DFT results

Task: estimate the PW91 result for a neutral Ge-on-Si antisite in WGeSi in I4mm (pure-element reservoirs, 27-atom supercell) (remark: doubtful: it includes the strain energy of another functional's geometry).
Answer: energy of formation 0.67 eV

Task: estimate the PET-MAD-S 1.6 (machine-learned potential) result for a neutral Ta vacancy (site 1 of 2) in TaSi2C3 in P3m1 (48-atom cell, from the pure elements).
Answer: energy of formation 3.44 eV

Q: What does PBE+D3(BJ) give for a neutral Se-on-Te antisite in Mo<sub>2</sub>S<sub>2</sub>SeTe in P3m1 (pure-element reservoirs, 24-atom supercell)?
A: The energy of formation is -0.84 eV.

Task: estimate the DFT-PBE result for a neutral Mo vacancy in NbMoN<sub>2</sub> in P-6m2 (pure-element reservoirs, 36-atom supercell).
Answer: energy of formation -1.72 eV

Task: estimate the DFT (LDA) result for a neutral Cd vacancy (site 4 of 4) in Cd4Hg2S3Se3 in P1 (24-atom cell, from the pure elements).
Answer: energy of formation 3.23 eV

Q: What does DFT-PBE give for a neutral Al-on-In antisite in ordered In<sub>0.5</sub>Al<sub>0.5</sub>N in Pmn2<sub>1</sub> (pure-element reservoirs, 32-atom supercell)?
A: The energy of formation is -2.96 eV.

Q: What does DFT-PBE give for a neutral Si vacancy in CdSiH<sub>6</sub> in R-3 (pure-element reservoirs, 32-atom supercell) (remark: doubtful)?
A: The energy of formation is 5.22 eV.

Q: What does DFT (LDA) give for a neutral W vacancy in ordered Mo<sub>0.5</sub>W<sub>0.5</sub>Se<sub>2</sub> in P-6m2 (pure-element reservoirs, 24-atom supercell) (remark: doubtful: it includes the strain energy of another functional's geometry)?
A: The energy of formation is 4.98 eV.

Q: What does DFT (LDA) give for a neutral Ge vacancy (site 5 of 5) in SnSi4Ge5 in Cm (30-atom cell, from the pure elements)?
A: The energy of formation is 2.10 eV.

Q: What does r2SCAN+rVV10+SOC give for a neutral N vacancy (next to 1 In and 5 Sc) in Sc<sub>5</sub>InN<sub>6</sub> in C2/m (pure-element reservoirs, 24-atom supercell)?
A: The energy of formation is 3.62 eV.

Q: What does PBE+D3(BJ) give for a neutral Ga vacancy (site 4 of 4) in ordered GaSe<sub>0.5</sub>S<sub>0.5</sub> in P-3m1 (pure-element reservoirs, 48-atom supercell) (remark: doubtful)?
A: The energy of formation is 2.64 eV.

Q: What does SevenNet-0 (machine-learned potential) give for a neutral N vacancy (site 6 of 6) in Ta<sub>5</sub>NbN<sub>6</sub> in Pm (pure-element reservoirs, 24-atom supercell)?
A: The energy of formation is 1.96 eV.

Q: What does SevenNet-0+D3(BJ) (machine-learned potential) give for a neutral Zn vacancy (site 1 of 5) in ordered ZnSe<sub>0.4</sub>Te<sub>0.6</sub> in Cm (pure-element reservoirs, 30-atom supercell)?
A: The energy of formation is 2.01 eV.

Q: What does DFT-PBE give for a neutral Al-on-Sb antisite in ordered AlSb<sub>0.5</sub>P<sub>0.5</sub> in P-4m2 (pure-element reservoirs, 32-atom supercell)?
A: The energy of formation is 2.27 eV.

Task: estimate the DFT-r2SCAN result for a neutral Ge vacancy (site 1 of 4) in Ge<sub>2</sub>SiN<sub>4</sub> in Pm (pure-element reservoirs, 42-atom supercell).
Answer: energy of formation 9.17 eV

Q: What does DFT-PBE give for a neutral N vacancy (site 3 of 6) in InAl<sub>2</sub>N<sub>3</sub> in P3m1 (pure-element reservoirs, 36-atom supercell) (remark: doubtful: it includes the strain energy of another functional's geometry)?
A: The energy of formation is 0.30 eV.

Task: estimate the DFT-PBE result for the neutral Sb self-interstitial in ordered AlSb<sub>0.75</sub>P<sub>0.25</sub> in P-43m (pure-element reservoirs, 32-atom supercell) (remark: doubtful: it includes the strain energy of another functional's geometry).
Answer: energy of formation 3.50 eV

Task: estimate the DFT-PBEsol result for a neutral In vacancy (site 1 of 2) in ordered In<sub>0.5</sub>Ga<sub>0.5</sub>N in P3m1 (pure-element reservoirs, 32-atom supercell).
Answer: energy of formation 6.37 eV

Task: estimate the DFT-PBEsol result for a neutral Ga-on-Al antisite in GaAlO<sub>3</sub> in R3c (pure-element reservoirs, 40-atom supercell).
Answer: energy of formation 3.07 eV

Task: estimate the WC result for neutral C at an interstitial site in CrAsBr in R3m (pure-element reservoirs, 24-atom supercell) (remark: doubtful: it includes the strain energy of another functional's geometry).
Answer: energy of formation 1.90 eV

Q: What does SevenNet-l3i5+D3(BJ) (machine-learned potential) give for a neutral Zn vacancy in InScZnO<sub>4</sub> in R3m (pure-element reservoirs, 28-atom supercell)?
A: The energy of formation is 5.44 eV.

Task: estimate the DFT-r2SCAN result for a neutral Mo vacancy in WMo<sub>2</sub>C<sub>3</sub> in P-6m2 (pure-element reservoirs, 24-atom supercell).
Answer: energy of formation 6.10 eV

Q: What does MACE-MPA-0 (machine-learned potential) give for a neutral Te vacancy in rock-salt indium monotelluride (32-atom host supercell, In-rich regime)?
A: The energy of formation is 0.53 eV.

Q: What does MACE-MPA-0 (machine-learned potential) give for a neutral Li vacancy in LiAlO2 in P41212 (32-atom cell, from the pure elements)?
A: The energy of formation is 3.92 eV.

Task: estimate the DFT-PBEsol result for a neutral As vacancy (5-fold site) in Zr<sub>2</sub>As<sub>3</sub>Se in P4mm (pure-element reservoirs, 24-atom supercell).
Answer: energy of formation 2.58 eV

Q: What does optB88-vdW give for a neutral C vacancy (next to 2 B and 2 C) in BC<sub>2</sub>N in Pmm2 (pure-element reservoirs, 32-atom supercell) (remark: doubtful: it includes the strain energy of another functional's geometry)?
A: The energy of formation is 5.40 eV.

Task: estimate the DFT-r2SCAN result for a neutral Zr vacancy in ordered Hf<sub>0.5</sub>Zr<sub>0.5</sub>O<sub>2</sub> in P-4m2 (pure-element reservoirs, 24-atom supercell).
Answer: energy of formation 16.83 eV

Task: estimate the DFT-PBEsol result for a neutral Lu vacancy in fluorite-type LuH2 in Fm-3m (24-atom cell, H-rich).
Answer: energy of formation 1.50 eV

Q: What does rev-vdW-DF2 give for a neutral S vacancy (site 3 of 3) in Mo4S3Se5 in P3m1 (36-atom cell, from the pure elements)?
A: The energy of formation is 3.42 eV.

Q: What does RPBE give for the neutral Si self-interstitial in Ni<sub>2</sub>Si (dinickel silicide) in Fm-3m (24-atom host supercell, Ni-rich regime) (remark: doubtful: it includes the strain energy of another functional's geometry)?
A: The energy of formation is 1.34 eV.

Q: What does DFT-PBE give for a neutral Ti vacancy in Ti2NbTa2C5 in C2/m (30-atom cell, from the pure elements)?
A: The energy of formation is 5.74 eV.

Task: estimate the PBEsol+D3 result for a neutral S vacancy (site 1 of 4) in Cd<sub>3</sub>S<sub>2</sub>Se in P3m1 (pure-element reservoirs, 36-atom supercell).
Answer: energy of formation 2.97 eV